With PBEsol ΔSCF on r2SCAN+rVV10 geometries, we obtain for a C atom (bonded to H and 2 C; 3.2 Å above the adsorbate-free surface's top heavy atom) of intact adsorbed pyridine on hydroxylated α-Al<sub>2</sub>O<sub>3</sub>(1-102) surface with 4.1 terminal and 4.1 bridging OH groups per nm² (areal coverage of 0.82 per square nanometer) (remark: not checked against measurements) a core-level C 1s binding-energy shift (relative to C bonded to H and 2 C in gaseous pyridine, 1.39 and 1.39 Å from its heavy neighbours) of -0.51 eV.
With all-electron r2SCAN ΔSCF on r2SCAN+rVV10 geometries, we obtain for a C atom (bonded to 3 H and Si; one of 3 alike) of gaseous fluorotrimethylsilane (SiMe3F) (single molecule in vacuum) a core-level C 1s binding-energy shift (relative to C bonded to 4 H in gaseous CH4) of -0.73 eV.
With r2SCAN ΔSCF on r2SCAN+rVV10 geometries, we obtain for a C atom (bonded to 3 H and N; one of 8 alike) of intact adsorbed Hf(NMe2)4 on hydroxylated monoclinic HfO2(-111), with 2.3 terminal OH, 2.3 bridging OH and 2.3 H2O per nm² (coverage 0.76 per nm²) (remark: not checked against measurements; at best metastable, as a reacted form is lower; a bond of the surface opens) a core-level C 1s binding-energy shift (relative to C bonded to 3 H and N in gaseous Hf(NMe2)4, a mean over 8 such atoms) of -0.85 eV, an initial-state part of the C 1s shift (relative to C bonded to 3 H and N in gaseous Hf(NMe2)4, a mean over 8 such atoms) of 0.24 eV and a final-state (screening) part of the C 1s shift (relative to C bonded to 3 H and N in gaseous Hf(NMe2)4, a mean over 8 such atoms) of -1.09 eV.
Calculations on a C atom (in C4H10AlO; bonded to 3 H and Al) of reacted AlMe2(OiPr) (split into C4H10AlO (on Al and N) and CH3 (on Al)) on bare AlN (10-10) substrate (areal coverage of 0.59 per square nanometer) with PBEsol ΔSCF on r2SCAN+rVV10 geometries (remark: not checked against measurements; other products may be lower) yield a core-level C 1s binding-energy shift (relative to C bonded to 3 H and Al in gaseous AlMe2(OiPr)) of -0.87 eV.
With r2SCAN ΔSCF on r2SCAN+rVV10 geometries, we obtain for a C atom (in C3H9Si; bonded to 3 H and Si, and to Ti of the surface) of reacted SiMe3(OMe) (split into C3H9Si (on Si and Ti) and CH3O (on Ti)) on TiSi<sub>2</sub>(001) (Strukturbericht C54, clean surface) (areal coverage of 0.64 per square nanometer) (remark: not checked against measurements; the thin slab distorts; the surface is metastable, as it has a lower form; other products may be lower) a core-level C 1s binding-energy shift (relative to C bonded to 3 H and Si in gaseous SiMe3(OMe), after adding the adsorbate-free surface's work function) of -1.56 eV, an initial-state part of the C 1s shift (relative to C bonded to 3 H and Si in gaseous SiMe3(OMe), after adding the adsorbate-free surface's work function) of 1.11 eV and a final-state (screening) part of the C 1s shift (relative to C bonded to 3 H and Si in gaseous SiMe3(OMe), after adding the adsorbate-free surface's work function) of -2.67 eV.
Calculations on a C atom (in C12H33HfN4; bonded to 3 H and N; C-N 1.48 Å) of reacted Hf(NEtMe)4 (turned into C12H33HfN4 (with H from the slab, on O)) on OH/NH-terminated β-Si<sub>3</sub>N<sub>4</sub>(0001) with 6.0 OH nm⁻² and 6.0 NH nm⁻² (areal coverage of 0.67 per square nanometer) with PBEsol ΔSCF on r2SCAN+rVV10 geometries (remark: not checked against measurements; the surface is metastable, as it has a lower form; other products may be lower) yield a core-level C 1s binding-energy shift (relative to C bonded to 3 H and N in gaseous Hf(NEtMe)4, a mean over 4 such atoms) of 0.82 eV.
Calculations on a C atom (in C5H9O2; bonded to 3 H and C; one of 2 alike) of reacted acetylacetone (enol) (turned into C5H9O2 (with H from the slab, on Si)) on H-terminated Si(100)-(2×1) (one H per dimer atom) (areal coverage of 0.85 per square nanometer) with PBEsol ΔSCF on r2SCAN+rVV10 geometries (remark: not checked against measurements; other products may be lower) yield a core-level C 1s binding-energy shift (relative to C bonded to 3 H and C in gaseous Hacac, a mean over 2 such atoms) of -1.83 eV.
With r2SCAN ΔSCF on r2SCAN+rVV10 geometries, we obtain for a C atom (in C5H5; bonded to H and 2 C, and to W of the surface; C-C 1.47 to 1.49 Å, C-surface W 2.13 Å; one of 2 alike) of the adsorbed product of the step CoCp2 → Co(C5H5)* + C5H5* on pristine tungsten (110) substrate (areal coverage of 0.88 per square nanometer) (remark: not checked against measurements; the product may have lower forms) a core-level C 1s binding-energy shift (relative to C bonded to 4 H in gaseous CH4, after adding the adsorbate-free surface's work function) of -2.27 eV, an initial-state part of the C 1s shift (relative to C bonded to 4 H in gaseous CH4, after adding the adsorbate-free surface's work function) of 1.93 eV and a final-state (screening) part of the C 1s shift (relative to C bonded to 4 H in gaseous CH4, after adding the adsorbate-free surface's work function) of -4.20 eV.
Calculations on a Si antisite on the C site next to a F substitutional on C (Si<sub>C</sub>–F<sub>C</sub>) in 4H-SiC (4H polytype, charge +3, on the C site with 4 Si at 1.89 Å, atom: C with 4 Si at 1.81 to 1.92 Å, 3.1 Å from the defect) with r2SCAN ΔSCF (remark: such values missed their lab check) yield a core-level C 1s binding-energy shift (relative to the same site in the perfect crystal) of 1.48 eV, a core-level C 1s binding-energy shift (relative to the mean over C's sites in the perfect crystal) of 1.46 eV, an initial-state part of the C 1s shift (relative to the same site in the perfect crystal) of 1.52 eV and a final-state (screening) part of the C 1s shift (relative to the same site in the perfect crystal) of -0.04 eV.
With PBEsol ΔSCF on r2SCAN+rVV10 geometries, we obtain for a C atom (bonded to O, and to Zr of the surface) of intact adsorbed CO on (-111)-oriented monoclinic ZrO<sub>2</sub> after surface hydroxylation (4.5 × 10¹⁴ OH/cm² in bridging sites) (areal coverage of 0.75 per square nanometer) (remark: not checked against measurements; less sure, as electrons probably drifted into a level that the hole pulls down) a core-level C 1s binding-energy shift (relative to C bonded to O in gaseous CO) of -3.34 eV.
Calculations on a C atom (bonded to O and 2 C; one of 3 alike) of intact adsorbed Ru(acac)3 on pristine ruthenium (0001) substrate (areal coverage of 0.63 per square nanometer) with RPBE ΔSCF on r2SCAN+rVV10 geometries (remark: not checked against measurements; partly dissociated, with a bond stretched by over 18%) yield a core-level C 1s binding-energy shift (relative to C bonded to 4 H in gaseous CH4, after adding the adsorbate-free surface's work function) of -0.15 eV.
Calculations on a C atom (bonded to H, O and 2 C; C-O 1.44 Å, C-C 1.51 Å; one of 3 alike) of intact adsorbed Ti(OiPr)4 on bare Cu(111) (coverage 0.67 per nm²) with PBEsol ΔSCF on r2SCAN+rVV10 geometries (remark: not checked against measurements) yield a core-level C 1s binding-energy shift (relative to C bonded to H, O and 2 C in gaseous Ti(OiPr)4, after adding the adsorbate-free surface's work function) of -0.50 eV.
With r2SCAN ΔSCF on r2SCAN+rVV10 geometries, we obtain for a C atom (bonded to 3 H and O; one of 3 alike) of intact adsorbed Si(nPr)(OMe)3 on (001)-oriented anatase TiO<sub>2</sub> after surface hydroxylation (4.7 × 10¹⁴ terminal OH groups/cm²) (areal coverage of 0.78 per square nanometer) (remark: not checked against measurements; the real surface's full reconstruction is left out) a core-level C 1s binding-energy shift (relative to C bonded to 3 H and O in gaseous Si(nPr)(OMe)3, a mean over 3 such atoms) of -0.19 eV, an initial-state part of the C 1s shift (relative to C bonded to 3 H and O in gaseous Si(nPr)(OMe)3, a mean over 3 such atoms) of 1.03 eV and a final-state (screening) part of the C 1s shift (relative to C bonded to 3 H and O in gaseous Si(nPr)(OMe)3, a mean over 3 such atoms) of -1.22 eV.
With PBEsol ΔSCF on r2SCAN+rVV10 geometries, we obtain for a C atom (in C5H2F6O2; bonded to O and 2 C) of reacted hexafluoroacetylacetone (enol) (inserted into a surface Ge-Si bond) on dimer-reconstructed Si<sub>0.5</sub>Ge<sub>0.5</sub>(100) bearing OH on Si and H on Ge in all dimers, in an alternating left-right pattern along the row (areal coverage of 0.82 per square nanometer) (remark: not checked against measurements; one random arrangement of the alloy; other products may be lower; less sure, as electrons probably drifted into a level that the hole pulls down) a core-level C 1s binding-energy shift (relative to C bonded to O and 2 C in gaseous Hhfac, 1.31, 1.36 and 1.52 Å from its heavy neighbours) of -3.23 eV.
With PBEsol ΔSCF on HSE06 geometries, we obtain for a C atom (bonded to 3 Si at 1.77 to 1.78 Å; 2.1 Å from the defect's centre; 2.0 Å into the 4H-SiC from the interface) at a Si vacancy (charge -3; spin moment 1 μB; 3.8 Å into the 4H-SiC from the interface) in a stack of SiO<sub>2</sub>/4H-SiC(11-20) stack (remark: atoms' shifts narrowly missed their lab check; one small model of the interface; the mean of any spin-split line) a core-level C 1s binding-energy shift (relative to the mean line inside the 4H-SiC without the defect) of -2.81 eV.
Calculations on a C atom (bonded to 3 H, and to Ga of the surface) of intact adsorbed AlMe3 on bare GaN (10-10) substrate (areal coverage of 1.01 per square nanometer) with r2SCAN ΔSCF on r2SCAN+rVV10 geometries (remark: not checked against measurements; partly dissociated, with a bond stretched by over 18%; at best metastable, as a reacted form is lower) yield a core-level C 1s binding-energy shift (relative to C bonded to 3 H and Al in gaseous AlMe3) of -0.19 eV, an initial-state part of the C 1s shift (relative to C bonded to 3 H and Al in gaseous AlMe3) of 1.62 eV and a final-state (screening) part of the C 1s shift (relative to C bonded to 3 H and Al in gaseous AlMe3) of -1.81 eV.
Calculations on a C atom (in C4H12NSi; bonded to 3 H and C; one of 3 alike) of the adsorbed product of the step SiH2(NHtBu)2 → SiH2(NHtBu)* + NHtBu* on bare TiN (100) substrate (areal coverage of 0.86 per square nanometer) with PBEsol ΔSCF on r2SCAN+rVV10 geometries (remark: not checked against measurements; the program warned about the relaxation's electronic state; the product may have lower forms; the hole is probably overscreened in this small cell) yield a core-level C 1s binding-energy shift (relative to C bonded to 3 H and C in gaseous SiH2(NHtBu)2, after adding the adsorbate-free surface's work function) of -1.14 eV.
Calculations on a C atom (bonded to 3 H and Si; one of 3 alike) of intact adsorbed SiMe3(OMe) on distorted, bare (100) slab of cubic TaN (areal coverage of 0.65 per square nanometer) with PBEsol ΔSCF on r2SCAN+rVV10 geometries (remark: not checked against measurements; the thin slab distorts; the surface is metastable, as it has a lower form; the slab is probably too thin, so it may be 0.4 eV off; at best metastable, as a reacted form is lower; a charge-transfer final state, so the main line may lie higher) yield a core-level C 1s binding-energy shift (relative to C bonded to 3 H and Si in gaseous SiMe3(OMe), after adding the adsorbate-free surface's work function) of -0.37 eV.
With r2SCAN ΔSCF on r2SCAN+rVV10 geometries, we obtain for a C atom (in C4H13N2OSi; bonded to 3 H and N; one of 4 alike) of the adsorbed product of the step O-SiH(NMe2)2* + H2O2 → O-Si(NMe2)2(OH)* + H2O (earlier: SiH(NMe2)3 binds at O-H and loses NMe2 as HNMe2) on low-cristobalite SiO<sub>2</sub> (101) facet terminated by single silanols at 4.9/nm² (areal coverage of 0.61 per square nanometer) (remark: not checked against measurements; the product may have lower forms) a core-level C 1s binding-energy shift (relative to C bonded to 3 H and N in gaseous SiH(NMe2)3) of 0.22 eV, an initial-state part of the C 1s shift (relative to C bonded to 3 H and N in gaseous SiH(NMe2)3) of 0.71 eV and a final-state (screening) part of the C 1s shift (relative to C bonded to 3 H and N in gaseous SiH(NMe2)3) of -0.49 eV.
Calculations on a C atom (bonded to O and Co; one of 2 alike) of intact adsorbed CoCp(CO)2 on bare GaAs(110) (coverage 0.74 per nm²) with HSE06 ΔSCF on r2SCAN+rVV10 geometries (remark: not checked against measurements; less sure, as electrons probably drifted into a level that the hole pulls down) yield a core-level C 1s binding-energy shift (relative to C bonded to O and Co in gaseous CoCp(CO)2) of -0.30 eV.
With HSE06 ΔSCF on r2SCAN+rVV10 geometries, we obtain for a C atom (bonded to 3 H and N; one of 8 alike) of intact adsorbed Ti(NMe2)4 on bare MgO(100) (coverage 0.71 per nm²) (remark: not checked against measurements) a core-level C 1s binding-energy shift (relative to C bonded to 3 H and N in gaseous Ti(NMe2)4, a mean over 8 such atoms) of -0.72 eV.
Calculations on a C atom (in C4CrO4; bonded to O and Cr) of reacted Cr(CO)6 (split into C4CrO4 (on Rh) and 2 × CO (on Rh)) on pristine rhodium (111) substrate (areal coverage of 1.01 per square nanometer) with PBEsol ΔSCF on r2SCAN+rVV10 geometries (remark: not checked against measurements; other products may be lower) yield a core-level C 1s binding-energy shift (relative to C bonded to O and Cr in gaseous Cr(CO)6, after adding the adsorbate-free surface's work function) of -2.93 eV.
Calculations on a C atom (in CH3; bonded to 3 H, and to C of the surface) of reacted SiMe3(NMe2) (split into C4H12NSi (on C) and CH3 (on C)) on bare diamond(100), with symmetric dimers (2×1) (areal coverage of 0.99 per square nanometer) with PBEsol ΔSCF on r2SCAN+rVV10 geometries (remark: not checked against measurements; other products may be lower) yield a core-level C 1s binding-energy shift (relative to C bonded to 3 H and Si in gaseous SiMe3(NMe2)) of 0.09 eV.
With PBEsol ΔSCF on r2SCAN+rVV10 geometries, we obtain for a C atom (in C5HF6O2, which has no bond to the surface; bonded to O and 2 C; one of 2 alike) of reacted hexafluoroacetylacetone (enol) (split into C5HF6O2 (with no bond to the surface) and H (on N)) on NH<sub>2</sub>-, OH- and NH-terminated amorphous Si<sub>2</sub>N<sub>2</sub>O (1.7, 3.4 and 3.4 per nm², respectively) (areal coverage of 0.85 per square nanometer) (remark: not checked against measurements; one small patch, and a learned potential made the glass; the surface is metastable, as it has a lower form; other products may be lower) a core-level C 1s binding-energy shift (relative to C bonded to O and 2 C in gaseous Hhfac, a mean over 2 such atoms) of -2.68 eV.
Calculations on a C atom (in C3H9Si; bonded to 3 H and Si; one of 3 alike) of reacted SiHMe3 (split into C3H9Si (on O) and OH (with O from the slab, with no bond to the surface)) on bare Cu<sub>2</sub>O (111) substrate (areal coverage of 0.81 per square nanometer) with r2SCAN ΔSCF on r2SCAN+rVV10 geometries (remark: not checked against measurements; another termination may be more stable; the surface is metastable, as it has a lower form; includes a rearrangement of the slab; other products may be lower) yield a core-level C 1s binding-energy shift (relative to C bonded to 3 H and Si in gaseous SiHMe3) of -0.46 eV, an initial-state part of the C 1s shift (relative to C bonded to 3 H and Si in gaseous SiHMe3) of 0.96 eV and a final-state (screening) part of the C 1s shift (relative to C bonded to 3 H and Si in gaseous SiHMe3) of -1.42 eV.
With r2SCAN ΔSCF on r2SCAN+rVV10 geometries, we obtain for a C atom (bonded to H and 2 C, and to 2 Ru of the surface) of intact adsorbed CoCp2 on bare RuAl (110) substrate (areal coverage of 1.00 per square nanometer) (remark: not checked against measurements; partly dissociated, with a bond stretched by over 18%; may be in another magnetic state; at best metastable, as a reacted form is lower) a core-level C 1s binding-energy shift (relative to C bonded to 4 H in gaseous CH4, after adding the adsorbate-free surface's work function) of -1.32 eV, an initial-state part of the C 1s shift (relative to C bonded to 4 H in gaseous CH4, after adding the adsorbate-free surface's work function) of 3.17 eV and a final-state (screening) part of the C 1s shift (relative to C bonded to 4 H in gaseous CH4, after adding the adsorbate-free surface's work function) of -4.49 eV.
Calculations on a C atom (in C9H15Pt; bonded to H, 2 C and Pt; one of 2 alike) of the adsorbed product of the step Pt(MeCp)Me3 → C9H15Pt* + H* (Pt(MeCp)Me3 dissociates at a C-H bond of the ring's methyl) on pristine platinum (111) substrate (areal coverage of 0.94 per square nanometer) with RPBE ΔSCF on r2SCAN+rVV10 geometries (remark: not checked against measurements; the program warned about the relaxation's electronic state; the product may have lower forms) yield a core-level C 1s binding-energy shift (relative to C bonded to H, 2 C and Pt in gaseous Pt(MeCp)Me3, which has several such atoms, after adding the adsorbate-free surface's work function) of 0.00 eV.
Calculations on a C atom (bonded to 6 Ti at 2.02 to 2.10 Å; 2.9 Å from the defect's centre; 2.0 Å into the electrode from the electrode's other outer plane) at interstitial H (4.1 Å into the electrode from the electrode's outer plane) in a stack of Ti<sub>3</sub>AlC(001)/m-HfO<sub>2</sub>(001)/Ti<sub>3</sub>AlC(001) MIM structure with LAK ΔSCF on r2SCAN geometries (remark: atoms' shifts narrowly missed their lab check; one small model of the interface; the stack's own moments are left out) yield a core-level C 1s binding-energy shift (relative to the same atom without the defect) of 0.02 eV.
Calculations on a C atom (in C9H24HfN3; bonded to 2 H, N and C; one of 3 alike) of reacted Hf(NEtMe)4 (split into C9H24HfN3 (on Mo and O) and C3H8N (on Mo)) on p(2×1)-O/Mo(110) (0.5 ML, threefold hollow) (areal coverage of 0.55 per square nanometer) with PBEsol ΔSCF on r2SCAN+rVV10 geometries (remark: not checked against measurements; other products may be lower; the hole is probably overscreened in this small cell; a charge-transfer final state, so the main line may lie higher) yield a core-level C 1s binding-energy shift (relative to C bonded to 2 H, N and C in gaseous Hf(NEtMe)4, after adding the adsorbate-free surface's work function) of 0.26 eV.
With HSE06 ΔSCF on r2SCAN+rVV10 geometries, we obtain for a C atom (in C3H7AlO; bonded to 3 H and C; 0.7 Å above the adsorbate-free surface's top heavy atom) of the adsorbed product of the step O-H* + O-AlMe(OiPr)* → (O)2Al(OiPr)* + CH4 (earlier: AlMe2(OiPr) monomer binds at O-H and loses Me as CH4) on Ta<sub>2</sub>O<sub>5</sub> (amorphous, 4.7 surface OH per nm²) (areal coverage of 0.79 per square nanometer) (remark: not checked against measurements; one small patch, and a learned potential made the glass; the surface is metastable, as it has a lower form; the product may have lower forms) a core-level C 1s binding-energy shift (relative to C bonded to 3 H and C in gaseous AlMe2(OiPr)) of -1.00 eV.
With PBEsol ΔSCF on r2SCAN+rVV10 geometries, we obtain for a C atom (in CH3; bonded to 3 H, and to In of the surface) of the adsorbed product of the step AlMe3 → AlMe2* + Me* on bare InAs(110) (coverage 0.64 per nm²) (remark: not checked against measurements; the product may have lower forms) a core-level C 1s binding-energy shift (relative to C bonded to 3 H and Al in gaseous AlMe3) of -1.73 eV.